- gas-phase reaction HfCpMe3 → HfCpMe2 + Me: PBE0-D3(BJ) (remark: not checked against measurements) bond dissociation energy at 298 K (as an enthalpy) 318.6 kJ/mol, reaction entropy change at 298 K, 1 bar 181 J/(mol K)
- wz-Ga0.75Sc0.25N with a cation-site Al concentration of 50%, stress-free, one quasi-random Al24Sc12Ga12N48 cell: HSE06 hybrid DFT (remark: not checked against measurements) thickness coupling coefficient kt² 12.5 %
- gaseous MoO2H, name: hydridodioxomolybdenum: CCSD(T)//ωB97X-D3(BJ) (remark: not checked against measurements) vertical ionization potential 9.04 eV, adiabatic ionization energy (AIE) including structural rearrangement of the cation 8.17 eV, vertical electron affinity 1.66 eV, adiabatic EA 2.21 eV, first VDE of the corresponding monoanion 2.70 eV
- F⁻-induced Si–C bond scission in Si(OH)F2–CH3 (low-k SiCOH cluster model) in aqueous solution, 3 further explicit waters, etchant at 1 mol/L, associative path: r2SCAN-D4/SMD//B3LYP-D4 (remark: this method missed its lab check) Gibbs free energy of activation ΔG‡ at 25 °C for the greatest climb from the reactants or any previously reached minimum 135.7 kJ/mol, log₁₀(k_TST/s⁻¹) per bond (25 °C, [etchant] = 1 M) -11.0